Calculated properties

Compound  Space group  Case  observed  Theory  Remark  Work function [eV]
(11-20)-oriented trigonal HfMoC surface  P3m1  slab thickness = 7.8 Å  -  GGA-PBEsol  -  3.48
(001)-oriented orthorhombic HfPtSi surface  Pnma  slab thickness = 11.3 Å  -  GGA-PBE  -  4.11
BiSbTe3  -  cadmium dopant on an antimony site (Cd(Sb)) in a sheet, 1 in every 4 substituted  -  BLYP  doubtful  4.89
(001)-oriented monoclinic Sn4Ge3 surface  C2/m  slab thickness = 12.1 Å  -  GGA-PBEsol  -  4.25
(100)-oriented tetragonal ScAuGe surface  P4/nmm  slab thickness = 11.9 Å  -  PW91  -  3.78
(10-10)-oriented trigonal HfNb2CN2 surface  P-3m1  slab thickness = 8.2 Å  -  vdW-DF-C09  -  3.87
(100)-oriented orthorhombic PtNiSi2 surface  Pmn21  slab thickness = 7.0 Å  -  GGA-PBE  -  4.68
hexagonal MoSSe  P63mc  two-dimensional structure, layer count 4  -  DFT-LDA  doubtful  3.89
Ti5NbN6  C2/m  (100) surface, 9.0 Å film  -  GGA-PBE  -  2.91
Mo3CrN4  P-3m1  (10-10) surface, 9.7 Å film  -  GGA-PBEsol  doubtful  4.82
(110)-oriented tetragonal Ti2AuCu surface  P4mm  slab thickness = 6.8 Å  -  r²SCAN  -  4.47
(100)-oriented rutile tungsten dioxide surface  P42/mnm  slab thickness = 10.0 Å  WO2 (P21/c): work function = 4.95 eV  GGA-PBE  -  5.89
1T-titanium diselenide  -  two-dimensional structure, layer count 2  -  PBE+D3(BJ)  -  5.34
(100)-oriented tetragonal LaRu2As2 surface  I4/mmm  slab thickness = 4.2 Å  -  GGA-PBE  -  3.62
(11-20)-oriented rhombohedral copper gallium telluride surface  R-3m  slab thickness = 6.0 Å  -  GGA-PBEsol  -  4.65
(10-10)-oriented hexagonal zirconium nitride surface  P63/mmc  slab thickness = 5.5 Å  ZrN (Fm-3m): work function = 3.9 eV  GGA-PBEsol  -  3.92
WReS3Te  P21/m  sheet, 3 layers  -  r²SCAN  doubtful  4.79
(101)-oriented tetragonal silver(I,III) oxide surface  P42/mmc  slab thickness = 5.6 Å  -  GGA-PBEsol  -  5.69
Ge2SSe  -  Sb substituting for S (site 1 of 2) in a sheet, 25% Sb  -  GGA-PBEsol  -  4.40
(10-11)-oriented hexagonal Co6MoSi6 surface  P6/mmm  slab thickness = 7.3 Å  -  GGA-PBE  -  4.95
NbNiAl2  I-4m2  (100) surface, 3.8 Å film  -  r²SCAN  -  3.96
(110)-oriented cubic VCoSi surface  F-43m  slab thickness = 5.7 Å  -  GGA-PBE  -  4.41
ReSTe  P63mc  sheet, 2 layers  -  GGA-PBE  doubtful  3.69
(110)-oriented orthorhombic ordered NiGe0.5Si0.5 surface  Pmm2  slab thickness = 9.1 Å  -  GGA-PBE  -  4.65
(001)-oriented MnP-type chromium phosphide surface  Pnma  slab thickness = 8.8 Å  -  DFT-LDA  doubtful  4.96
TaMoN2  P-3m1  (10-10) surface, 7.5 Å film  -  GGA-PBE  -  4.36
(110)-oriented cubic Mg2AuCd surface  Fm-3m  slab thickness = 9.4 Å  -  RPBE  -  3.88
(11-20)-oriented rhombohedral ordered Ga0.6Al0.4Sb surface  R3m  slab thickness = 6.5 Å  -  GGA-PBE  doubtful  4.71
(100)-oriented monoclinic ordered PdGe0.5Si0.5 surface  P21  slab thickness = 14.8 Å  -  RPBE  -  4.41
IrO2  P42/mnm  (100) surface, 9.0 Å film  -  GGA-PBE  -  6.31
Ti2Zn  -  slab model of the (001) surface, slab thickness of about 11 Å  -  DFT-LDA  -  4.26
TaNbAs4  Cm  (010) surface, 8.4 Å film  -  GGA-PBEsol  -  4.59